near-interface Si dangling bond with three O back-bonds at SiO$_{2}$/Si-strained Si$_{0.5}$Ge$_{0.5}$(001), 3.6 Å into the amorphous SiO2 from interface 2, total charge 0, reaction: Si-H + NH3 → Si-NH2 + H2; DFT-HSE06 (remark: one path at one site in one model; an end point may not be fully relaxed; the products have a lower arrangement; not checked against measurements); reverse reaction barrier 1.63 eV